DFT results

We ran r2SCAN+rVV10 on rescaled rev-vdW-DF2 geometries on Ni in place of one Si atom 0.3 Å below the Ni/Si-terminated NiSi(111) surface (axes b < a < c, Ni relaxes off the site) (remark: the same calculation in rev-vdW-DF2 missed its lab check on pure metals) and found that its substitutional formation energy referenced to ferromagnetic solid Ni and to solid Si is 1.07 eV and its ΔE_seg (this site minus the equivalent site at 4.9 Å depth) is -0.51 eV.
We ran scalar-relativistic CCSD(T) on a pair of neutral Ar and Kr atoms in vacuum (most stable electronic state found, E = 0 for the dissociated atoms) (remark: the same calculation in r2SCAN missed its lab check on noble gases' repulsion below 80 eV) and found that its potential energy of interaction with the atoms 2.6 Å apart is 0.840 eV, its potential energy of interaction with the atoms 2.8 Å apart is 0.395 eV, its potential energy of interaction with the atoms 3 Å apart is 0.173 eV, its potential energy of interaction with the atoms 3.25 Å apart is 0.050 eV and its potential energy of interaction with the atoms 3.5 Å apart is 0.005 eV.